Calculated properties

Hf2Ir2Co2InGa (No. 115)
functional: PET-OMat-S (machine-learned potential)
shear modulus (Hill average): 57.70 GPa
Young's modulus (Hill average): 156.0 GPa
elastic constant C11: 273.5 GPa
elastic constant C12: 92.02 GPa
elastic constant C13: 157.3 GPa
elastic constant C33: 219.1 GPa

C12H8N2O4 (No. 2), pressurized to 1 GPa
functional: MS0
hole mass (harmonic mean over directions): 3.887 m_e

Co5CuAl4 (No. 123), pressurized to 2.5 GPa
functional: rVV10
volume: 11.5 Å³/atom

PtCoCu6 (No. 123), +2.4% biaxial strain parallel to (001)
functional: GGA-PBEsol
volume: 11.9 Å³/atom

CoSi2 (No. 140)
functional: HSE
density of states within about 0.2 eV of the Fermi level: 0.229 states/eV per atom

ZrPdAuTl (F-43m)
functional: r²SCAN
formation energy: -0.41 eV/atom

Zr4N (No. 221)
functional: MS2
density of states within about 0.2 eV of the Fermi level: 0.826 states/eV per atom

W2SnS6 (No. 156), -2% biaxial strain parallel to (0001)
functional: r2SCAN+D3(BJ)
energy relative to the unstrained cell: 14.30 meV/atom
mean in-plane stress, positive in tension: -6.025 GPa

SrO2 (No. 205)
functional: r²SCAN
formation energy: -2.04 eV/atom
observed: SrO2 (tetragonal, I4/mmm): formation enthalpy = -633.5 kJ/mol (298 K)

Co3Cu3Sn2 (No. 6)
functional: GGA-PBEsol
density of states within about 0.2 eV of the Fermi level: 0.722 states/eV per atom
spin polarisation near the Fermi level: -11.05 %
largest spin moment on one atom: 0.467 μB

MgAg2TiSe4 (No. 82)
functional: AM05
volume: 25.5 Å³/atom

Ca2Si3O8 (No. 12), -1% biaxial strain parallel to (001)
functional: r²SCAN
calculated band gap: 5.17 eV

HfZrTi2V2Ru2 (No. 115)
functional: SevenNet-l3i5 (machine-learned potential)
remark: not the ground state
elastic constant C11: 171.1 GPa
elastic constant C12: 177.9 GPa
elastic constant C13: 141.7 GPa
elastic constant C33: 203.9 GPa
elastic constant C44: -7.26 GPa

Cu2ZnY2S5 (No. 8)
functional: GGA-PBEsol
electron effective mass: 0.48 m_e

bcc Ar (No. 229)
functional: rSCAN
remark: doubtful
hole mass (harmonic mean over directions): 3.711 m_e

CsScS2 (No. 194)
functional: revM06
calculated band gap: 4.17 eV

Cr2GaC MAX phase, +3% uniaxial deformation along [0001]
functional: r²SCAN
volume: 11.1 Å³/atom

Sn8Ge3Pb5 (Pm)
functional: PET-OMAD-S (machine-learned potential)
remark: without LO-TO splitting
highest zone-center phonon: 198 cm-1

SrZn5P4 (No. 164)
functional: optB86b-vdW
density of states within about 0.2 eV of the Fermi level: 0.121 states/eV per atom

Y6Sc2O (No. 225)
functional: GGA-PBEsol
Poisson's ratio (Hill average): 0.329

Ca2Co2N3 (No. 12), pressurized to 20 GPa
functional: GGA-PBEsol
longest distance from Co to its first shell of neighbours: 1.928 Å
change in volume: -11.41 %

Fe5Co5PtNi (Imm2), +1% biaxial strain in the (001) plane, other dimensions held
functional: EAM (force field)
energy relative to the unstrained cell: 2.932 meV/atom
mean in-plane stress, positive in tension: 4.037 GPa

AsOF (Cc), at 4 GPa
functional: DD-RSH-CAM
calculated smallest direct gap: 7.133 eV

LiLu2RuO6 (No. 12), fixed LiLa2RuO6 cell
functional: r²SCAN
calculated band gap: 0.64 eV